Computed values

With HSE06+D3(BJ), we obtain for LaLu2F3At6 [Cm] an enthalpy of formation of -2.5 eV atom⁻¹.
With PET-OMAD-S+D3(BJ) (machine-learned potential), we obtain for HfCl4 (hafnium tetrachloride) [I-42m] a lowest optical-branch frequency at the BZ center (negative for an imaginary mode) of 70.82 cm^-1.